compound & symmetry & case & functional & remark & result \\
\hline
diamond cubic Si & Fd-3m & Zn on Si's site next to interstitial O, in its lowest form at each charge & HSE06 & the pair may not be bound & E_f(strained) − E_f(unstrained) for q = -2 at EF = E_VBM, hydrostatic ΔV/V0 = -1.5% 119 meV; E_f(strained) − E_f(unstrained) for q = -2 at EF = E_VBM, hydrostatic ΔV/V0 = +1.5% -122 meV; formation energy at -1% strain under [110] uniaxial stress relative to the unstrained crystal, charge state -2, energetically most favourable orientation, Fermi level at the valence band maximum -150 meV; formation energy at +1% strain under [110] uniaxial stress relative to the unstrained crystal, charge state -2, energetically most favourable orientation, Fermi level at the valence band maximum -178 meV \\
Si (Fd-3m) with Ge on 0.781% of the Si sites (3.9×10²⁰ cm⁻³) & - & periodic array of neutral dopants, at the undoped r2SCAN lattice, no spin-orbit coupling & LAK on r2SCAN geometries & not checked against measurements & folding-corrected conduction band slope dE/dk relative to the undoped band's, at the energy one electron per dopant would fill up to 1; unfolded conduction band (CB) weight at the Fermi level for an electron density equal to the dopant density 100 %; site-projected CB weight on Ge (at the filling level for 1 electron/dopant) 0.9 %; contribution of the replaced host atom to the conduction band before doping, at the Fermi level for one electron per dopant 0.8 % \\
amorphous InGaZnO4 quenched at 3 K/ps & - & H atom (neighbours Zn at 2.21 Å (which has 4 O); nearest O at 2.52 and 2.57 Å; H at 0.767 Å) at an O vacancy holding two H (charge +1; as H2; the missing O was bonded to 1 In, 1 Ga and 1 Zn; nearest metals In at 2.1 Å, Zn at 2.4 Å, Zn at 2.9 Å, Ga at 3.0 Å and Ga at 3.2 Å) & LAK on r2SCAN geometries & a learned potential made the glass; it may ionize in a larger cell; this form is never the stable one in HSE06 & s contribution to the local spin moment in the PAW sphere 0.031 electrons \\
body-centered cubic magnesium & - & averaged over orientations, single crystal with fully diffuse surfaces & r2SCAN + a Boltzmann size-effect model & not checked against measurements; the phonons aren't converged; the lattice has imaginary phonons at 295 K in one or more functionals & 295 K resistivity of a square nanowire, 5 nm × 5 nm cross-section 24.1 μΩ cm; 295 K resistivity of a square nanowire, 10 nm × 10 nm cross-section 15.1 μΩ cm; 295 K resistivity of a square nanowire, 20 nm × 20 nm cross-section 10.5 μΩ cm; 295 K resistivity of a square nanowire, 50 nm × 50 nm cross-section 7.74 μΩ cm \\
amorphous HfO2 with 6.7×10¹⁴ OH/cm² & - & inhibitor layer of ethanol (bound by EtOH + OH* → C2H5O* + H2O), 1.19 nm² cell & HSE06-D3(BJ)//r2SCAN+rVV10 & r2SCAN+rVV10 missed its lab check on layers' densities and losses; one patch of a glass that a learned potential made & reaction energy per added molecule from 5 to 5.9 per nm² 0.02 eV; reaction energy per added molecule from 5.9 to 6.7 per nm² 1.05 eV \\
ScAg2In & Fm-3m & r2SCAN structure & LAK & - & average Fermi velocity 6.66 ×10⁵ m/s \\
4H-SiC & P63mc & Si on C's site, 4H polytype, charge +1, spin 1/2, on the quasi-cubic site of C, about C1 symmetry, nucleus: C with 4 Si at 1.87 to 1.91 Å, 3.11 Å from the atom with the most spin, mean of 2 alike & PBEsol on HSE06 geometries & - & A_iso(¹³C) 9.47 MHz; ¹³C anisotropic hyperfine parameter b (A∥ = a + 2b) 10.2 MHz; integrated spin magnetization in the atom's Voronoi volume 0.094 electrons \\
quartz (silica) & P3221, no. 154 & substitutional carbon on the oxygen site adjacent to hydrogen at an interstitial site, charge 0, spin 1/2, about C1 symmetry, nucleus: C with 1 H at 1.08 Å and 2 Si at 1.80 Å, part of the defect and with the most spin & HSE06 & - & principal ¹³C hyperfine coupling constant of smallest magnitude -7.10 MHz; middle principal component of the carbon-13 HFC tensor (ordered by magnitude) -7.24 MHz; principal ¹³C hyperfine coupling constant of largest magnitude 210 MHz; core-polarization correction to the ¹³C Fermi-contact hyperfine coupling -82.6 MHz \\